Calculated properties

At the transition-state theory on HSE06-D3(BJ)//r2SCAN+rVV10 level, the reaction SiCl2(g) + H* → SiHCl2* (insertion in a surface bond) at a surface Si atom on hydrogen-passivated silicon (001) 2×1 surface at −3.0% strain parallel to the surface (2.22 nm² slab cell) (remark: not checked against measurements) shows a log10 k (s⁻¹) for barrier crossing from the adsorbed state, 800 °C of 9.3 and a log10 k (s⁻¹) for barrier crossing from the adsorbed state, 1000 °C of 9.8.
According to transition-state theory on ωB97M-V//r2SCAN+rVV10, the reaction O-SiH3* + H2O2 → O-SiH2(OOH)* + H2 (co-reactant's ligand exchange; following O-H* + SiH3(NiPr2) → O-SiH3* + HNiPr2; the grafted Si is bonded to one O of the surface) on α-cristobalite SiO2(101) with 4.9 single silanols per nm² (1.63 nm² cell) (remark: r2SCAN+rVV10 missed its lab check on barriers; a lower path may exist) has a log10 k (s⁻¹) for barrier crossing from the adsorbed state, 300 °C of -0.7 and a log10 k (s⁻¹) for barrier crossing from the adsorbed state, 400 °C of 1.0.
According to transition-state theory on HSE06-D3(BJ)//r2SCAN+rVV10, the reaction Ge2H6(g) → Ge2H5* + H* (dissociative adsorption) at the two atoms of one dimer (bare Ge and bare Ge) on clean (001) surface of silicon with 2×1 periodicity (2.36 nm² slab cell) (remark: r2SCAN+rVV10 missed its lab check on barriers; a barrierless path may exist) has a log10 k (s⁻¹) for barrier crossing from the adsorbed state, 800 °C of 8.8 and a log10 k (s⁻¹) for barrier crossing from the adsorbed state, 1000 °C of 9.3.